DFT results

When the dissociative attachment process e + TiHCl₂ → Cl + TiHCl⁻ in the gas phase is calculated with ωB97M-V//ωB97X-D3(BJ) (remark: not checked against measurements; a ground state's spin is unsure), the thermochemical threshold E_th(0 K) is 3.67 eV. When the gas-phase dissociative ionization e⁻ + GaH3(NH3) → GaH2(NH3)⁺ + H + 2 e⁻ is calculated with r2SCAN-D4//ωB97X-D3(BJ) (remark: not checked against measurements), the thermochemical threshold E_th(0 K) is 9.15 eV. We ran PBE0-D3(BJ)//ωB97X-D3(BJ) on the gas-phase ion-pair formation e⁻ + InMe(NH2)2 → InMe(NH2)⁺ + NH2⁻ + e⁻ (remark: not checked against measurements) and found that its thermochemical threshold E_th(0 K) is 8.68 eV. When the gas-phase ion-pair formation e⁻ + BH2Ph → BH2⁺ + Ph⁻ + e⁻ is calculated with r2SCAN-D4//ωB97X-D3(BJ) (remark: not checked against measurements), the thermochemical threshold E_th(0 K) is 12.51 eV. We ran B2GP-PLYP-D3(BJ)//ωB97X-D3(BJ) on the gas-phase dissociative electron attachment e⁻ + FeCpH → FeH + Cp⁻ (remark: not checked against measurements; spin-contaminated) and found that its thermochemical threshold E_th(0 K) is 2.14 eV. When the gas-phase dissociative ionization e⁻ + Et2O → OEt⁺ (rearranged) + C2H5 + 2 e⁻ (parent molecule: diethyl ether) is calculated with B2GP-PLYP-D3(BJ)//ωB97X-D3(BJ) (remark: this method's mean absolute error is over its lab check's limit), the thermochemical threshold E_th(0 K) is 9.79 eV. When the GeF₃ + Cl⁻ channel of DEA to gaseous GeF₃Cl is calculated with r2SCAN-D4//ωB97X-D3(BJ) (remark: not checked against measurements), the thermochemical threshold E_th(0 K) is 0.35 eV. We ran r2SCAN-D4//ωB97X-D3(BJ) on the gas-phase dissociative ionization e⁻ + Hdmamp → dmamp⁺ (rearranged) + H + 2 e⁻ (parent molecule: 1-dimethylamino-2-methyl-2-propanol, dmamp: 1-dimethylamino-2-methyl-2-propoxyl radical) and found that its thermochemical threshold E_th(0 K) is 9.08 eV. When the gas-phase dissociative electron attachment e⁻ + SnH(OH)2 → Sn(OH)2⁻ + H is calculated with ωB97M-V//ωB97X-D3(BJ) (remark: not checked against measurements), the thermochemical threshold E_th(0 K) is 0.40 eV. We ran CCSD(T)//ωB97X-D3(BJ) on the gas-phase dissociative electron attachment e⁻ + Cu(OiPr) → Cu⁻ + OiPr (remark: not checked against measurements) and found that its thermochemical threshold E_th(0 K) is 1.66 eV. We ran PBE0-D3(BJ)//ωB97X-D3(BJ) on the Br⁻ + BCl⁺ ion-pair channel of gas-phase BClBr under electron impact (remark: not checked against measurements) and found that its thermochemical threshold E_th(0 K) is 9.46 eV. When the gas-phase dissociative ionization e⁻ + W(CO)3 → W(CO)2⁺ + CO + 2 e⁻ is calculated with r2SCAN-D4//ωB97X-D3(BJ) (remark: not checked against measurements; a ground state's spin is unsure), the thermochemical threshold E_th(0 K) is 10.56 eV. We ran r2SCAN-D4//ωB97X-D3(BJ) on the gas-phase dissociative electron attachment e⁻ + AsCl2(NHtBu) → AsCl(NHtBu) + Cl⁻ (remark: not checked against measurements) and found that its thermochemical threshold E_th(0 K) is -0.24 eV. When dissociative electron ionisation of an isolated SrCl₂ molecule giving neutral SrCl, Cl⁺ and 2 outgoing electrons is calculated with r2SCAN-D4//ωB97X-D3(BJ) (remark: not checked against measurements), the thermochemical threshold E_th(0 K) is 17.93 eV. When the gas-phase dissociative ionization e⁻ + Ga(hfac) → Ga + hfac⁺ (rearranged) + 2 e⁻ (hfac: hexafluoroacetylacetonato) is calculated with ωB97M-V//ωB97X-D3(BJ) (remark: not checked against measurements), the thermochemical threshold E_th(0 K) is 14.56 eV. When the gas-phase ion-pair formation e⁻ + Mg(tBu)Cl → Mg(tBu)⁺ + Cl⁻ + e⁻ is calculated with r2SCAN-D4//ωB97X-D3(BJ) (remark: not checked against measurements), the thermochemical threshold E_th(0 K) is 7.44 eV. When the ionizing electron collision that splits a free NiF molecule to give F + Ni⁺ + 2e is calculated with CCSD(T)//ωB97X-D3(BJ) (remark: not checked against measurements), the thermochemical threshold E_th(0 K) is 12.07 eV. When the gas-phase dissociative ionization e⁻ + SnCl3(OMe) → SnCl2(OMe) + Cl⁺ + 2 e⁻ is calculated with r2SCAN-D4//ωB97X-D3(BJ) (remark: not checked against measurements), the thermochemical threshold E_th(0 K) is 16.50 eV. When the gas-phase ion-pair formation e⁻ + BMe2(SMe) → BMe(SMe)⁺ + CH3⁻ + e⁻ is calculated with r2SCAN-D4//ωB97X-D3(BJ) (remark: not checked against measurements), the thermochemical threshold E_th(0 K) is 10.58 eV. When the gas-phase dissociative electron attachment e⁻ + TiEtCl3 → TiEtCl2 + Cl⁻ is calculated with PBE0-D3(BJ)//ωB97X-D3(BJ) (remark: not checked against measurements), the thermochemical threshold E_th(0 K) is 0.66 eV. When dissociative electron ionisation of an isolated MoHCl molecule giving neutral MoCl, H⁺ and 2 outgoing electrons is calculated with CCSD(T)//ωB97X-D3(BJ) (remark: not checked against measurements), the thermochemical threshold E_th(0 K) is 16.05 eV. We ran PBE0-D3(BJ)//ωB97X-D3(BJ) on the gas-phase ion-pair formation e⁻ + BH2(vinyl) → BH(vinyl)⁺ + H⁻ + e⁻ (remark: not checked against measurements) and found that its thermochemical threshold E_th(0 K) is 10.68 eV. When e + LuOF → O + LuF+ + 2e (dissociative ionization, gas phase) is calculated with ωB97M-V//ωB97X-D3(BJ) (remark: not checked against measurements), the thermochemical threshold E_th(0 K) is 12.23 eV. When the gas-phase ion-pair formation e⁻ + RhCp(C2H4)(CO) → RhCp(C2H4)⁻ + CO⁺ + e⁻ is calculated with ωB97M-V//ωB97X-D3(BJ) (remark: not checked against measurements), the thermochemical threshold E_th(0 K) is 15.09 eV. We ran CCSD(T)//ωB97X-D3(BJ) on the gas-phase dissociative electron attachment e⁻ + Hacnac → CH3NHC(CH2)CHC(O)CH3⁻ + H (parent molecule: 4-methylamino-3-penten-2-one) (remark: not checked against measurements) and found that its thermochemical threshold E_th(0 K) is 2.00 eV. When the gas-phase dissociative ionization e⁻ + Ti(MeCp)Br3 → Ti(MeCp)Br2 + Br⁺ + 2 e⁻ is calculated with B2GP-PLYP-D3(BJ)//ωB97X-D3(BJ) (remark: not checked against measurements), the thermochemical threshold E_th(0 K) is 15.03 eV. When electron-impact ion-pair formation from gas-phase SiH₃(OCH₂CF₃) giving rearranged SiH₂(OCH₂CF₃)⁺ and H⁻ is calculated with CCSD(T)//ωB97X-D3(BJ) (remark: not checked against measurements), the thermochemical threshold E_th(0 K) is 9.71 eV. When the gas-phase dissociative electron attachment e⁻ + P(NMe2)3 → P(NMe2)2 + NMe2⁻ is calculated with B2GP-PLYP-D3(BJ)//ωB97X-D3(BJ) (remark: not checked against measurements), the thermochemical threshold E_th(0 K) is 2.45 eV. When the dissociative attachment process e + SiHFCl₂ → Cl + SiHFCl⁻ in the gas phase is calculated with B2GP-PLYP-D3(BJ)//ωB97X-D3(BJ) (remark: not checked against measurements), the thermochemical threshold E_th(0 K) is 2.83 eV. We ran B2GP-PLYP-D3(BJ)//ωB97X-D3(BJ) on electron-impact ion-pair formation from gas-phase Sb(OH) giving Sb⁺ + OH⁻ (remark: not checked against measurements; an atom's spin-orbit lowering may be too small) and found that its thermochemical threshold E_th(0 K) is 9.90 eV. We ran ωB97M-V//ωB97X-D3(BJ) on the gas-phase ion-pair formation e⁻ + Ru(acac)(CO) → Ru(acac)⁻ + CO⁺ + e⁻ (acac: acetylacetonato) (remark: not checked against measurements) and found that its thermochemical threshold E_th(0 K) is 15.92 eV. We ran CCSD(T)//ωB97X-D3(BJ) on formation of the CHFCHCH₂⁺ fragment ion via e⁻ + CH₂FCH=CH₂ → CHFCHCH₂⁺ + H + 2e⁻ in the gas phase (parent molecule: 3-fluoropropene) and found that its thermochemical threshold E_th(0 K) is 11.47 eV.